CCSD(T)//ωB97X-D3(BJ) run on the gas-phase dissociation ReF5 → ReF4 + F (remark: not checked against measurements) finished: dissociation energy at 0 K = 3.98 eV